Crystal  Case  Functional  Remark  Distance of the departing oxygen atom from the attacked tellurium atom [angstrom]  Distance from the molecule-derived F to the attacked Te site [angstrom]  Separation between the incoming molecule's F and the transferred H [angstrom]  Distance between the leaving O and the transferred H [angstrom]
amorphous TeO2  reaction Te-O + HF → Te-F + H-O of one molecule with one Te-O bond, at one 1.91 Å bond picked as typical, with the attacked Te bonded to 3 O, and the leaving O to 2 Te at an angle of 131° to the bond, in the product  r2SCAN+rVV10  a learned potential made the glass; the molecule splits at another bond first; the attacked bond doesn't fully break  2.04  2.16  2.58  0.99